Computed values

low quartz (SiO2), nearest-neighbor Cu_i–B_Si pair, charge +1, spin 1/2, about C1 symmetry, nucleus: O with 1 B at 1.59 Å, 1 Si at 1.65 Å and 1 Cu at 1.84 Å, 1.84 Å from the atom with the most spin by PBEsol on HSE06 geometries -> isotropic ¹⁷O hyperfine constant A_iso -23.4 MHz, b(¹⁷O) in A∥ = a + 2b -21.3 MHz, ¹⁷O C_Q 6.15 MHz, Voronoi spin population of the atom 0.123 electrons